{"formula": "Ba2VSbO6", "sg": "P4/mmm, No. 123", "xc": "PBEsol", "magnetization M [μB per atom]": 0.1}
{"formula": "Li2Cl3", "sg": "R-3c, No. 167", "xc": "LDA", "unit-cell edge length a [Å]": 6.296, "lattice constant c [Å]": 15.14, "density [g/cc]": 2.304, "mean nearest-neighbour distance [Å]": 2.371}
{"formula": "Fe2PtNi", "sg": "Pmmm, No. 47", "xc": "PBE", "remark": "doubtful: it includes the strain energy of another functional's geometry", "E_form [eV atom⁻¹]": -0.1}
{"formula": "EuCd3Zn8", "sg": "I41/amd, No. 141", "xc": "PBE+U", "maximum local spin moment [μ_B]": 6.740}